Simulation summary

1. FeSi2 (Fmmm), on the lattice of FeGe2: PBE net spin moment 0.00 μB/atom
2. antiperovskite Fe3NiN, under uniaxial strain of +1.5% in the [110] direction, other dimensions fixed: LDA net spin moment 1.28 μB/atom; vs measured: unstrained Fe3NiN (Pm-3m): saturation moment per atom = 1.44 μB